First-principles data

* chlorinated (-111) surface of monoclinic HfO2 with terminal and bridging Cl coverages of 2.3 and 6.9 nm⁻², respectively, reaction Ru(tmm)(CO)3 → Ru(tmm)(CO)2* + CO (Ru(tmm)(CO)3 = tricarbonyl(trimethylenemethane)ruthenium), 1.31 nm² cell: rev-vdW-DF2//r2SCAN+rVV10 (remark: r2SCAN+rVV10 missed its lab check on barriers; includes the strain of a crowded layer) activation barrier from the adsorbed state 1.85 eV, apparent barrier (transition state vs. separated reactants) 1.42 eV
* H/O/TiN(111) with a full O layer on the next-layer N sites and an H:O ratio of 1:3, H sitting on O, reaction O-H* + Ru(PhEt)(Et-chd) → O-Ru(Et-chd)(PhEt·H)* (Ru(PhEt)(Et-chd) = (1-ethyl-1,4-cyclohexadiene)(ethylbenzene)ruthenium), 0.93 nm² cell: RPBE//r2SCAN+rVV10 (remark: r2SCAN+rVV10 missed its lab check on barriers; a higher saddle may lie on the way; a structure isn't fully relaxed; crowded by its periodic images) activation barrier from the adsorbed state 1.70 eV, apparent barrier (transition state vs. separated reactants) 2.20 eV